DFT results

- Sr2GdRuO6 (I4/m): r2SCAN band-gap shift per unit pressure -8.6 meV/GPa, theoretical derivative of the band gap with respect to ln V 1.23 eV, theoretical volume deformation potential of the minimum direct band gap 0.41 eV, d(log moment)/d(log volume) 0.07, B 143 GPa
- LaY2Au6 (Immm): r2SCAN CIELAB lightness 73, CIELAB a* (+ red, − green) 5, CIELAB b* 2, C*_ab 6
- Cs2RbTlF6 (Fm-3m): HSE06 theoretical band gap 5.75 eV
- KFeBP2O8(OH) (P21/c): r2SCAN+U shifted to the HSE06 gap long-wavelength refractive index 1.63, ε_∞ 2.67, RI at 589 nm 1.66, long-wavelength birefringence 0.034, optical anisotropy Δn (589 nm) 0.041, Abbe no. 33